ordered CdS0.75Te0.25 in C2/c, monoclinic / r2SCAN meta-GGA / density of states within about 0.4 eV of the Fermi level 0.145 states/eV per atom
Hf3TaAl2C2 in P-3m1, trigonal / r2SCAN meta-GGA / density of states within about 0.4 eV of the Fermi level 0.303 states/eV per atom
Ti3NbMn4 in Pmmm, orthorhombic / r2SCAN+rVV10 / density of states within about 0.4 eV of the Fermi level 1.066 states/eV per atom / energy relative to the Fmmm order 4.559 meV/atom
WAg12 in Im-3, cubic / HSE03 / density of states within about 0.4 eV of the Fermi level 0.430 states/eV per atom
Ta2Nb2MoP5 in P-6m2, hexagonal, ε_[11-20] = -1.5%, uniaxial / r2SCAN meta-GGA / density of states within about 0.4 eV of the Fermi level 0.285 states/eV per atom / energy relative to the unstrained cell 2.807 meV/atom / uniaxial stress, positive in tension -3.810 GPa
Ti3IrNi3Si5 in R3m, rhombohedral / r2SCAN meta-GGA / density of states within about 0.4 eV of the Fermi level 0.421 states/eV per atom
Pd6AuCu2Sn3 in Pmmm, orthorhombic, -2.25% equibiaxial strain in (010) / DFT (PBEsol) / density of states within about 0.4 eV of the Fermi level 0.444 states/eV per atom / energy relative to the unstrained cell 8.327 meV/atom / mean in-plane stress, positive in tension -4.220 GPa
V6CrGe in P-3, trigonal / r2SCAN meta-GGA / density of states within about 0.4 eV of the Fermi level 0.991 states/eV per atom / energy relative to the Pm-3 order -7.994 meV/atom
RuGe2 in Cmce, orthorhombic / HSE06 hybrid DFT / density of states within about 0.4 eV of the Fermi level 0.433 states/eV per atom
Co6CdHg2Si3 in Cmmm, orthorhombic / r2SCAN meta-GGA (remark: doubtful: a missing or small moment may come from starting with too little spin, or none) / density of states within about 0.4 eV of the Fermi level 0.601 states/eV per atom
TaSn2PtS8 in P3m1, trigonal, fixed TaSn2PtSe8 cell / rev-vdW-DF2 / density of states within about 0.4 eV of the Fermi level 0.253 states/eV per atom
Pd6NiAu in P4/mmm, spins alternating (001) planes / DFT (PBEsol) / density of states within about 0.4 eV of the Fermi level 1.468 states/eV per atom / largest spin moment on one atom 0.830 μB / energy relative to the ferromagnetic start 10.60 meV per Ni atom